compound & symmetry & system & method & result & experimental value \\
\hline
hexagonal CdSe & - & -1.5% biaxial strain in the (0001) plane & GW (G0W0@PBE) & calculated band gap 1.28 eV & CdSe (P63mc): band gap = 1.75 eV (n-type) \\
AgAuCa2Cu2Si4 & No. 21 & - & HISS+SOC & density of states within about 0.4 eV of the Fermi energy 0.244 states/eV per atom & - \\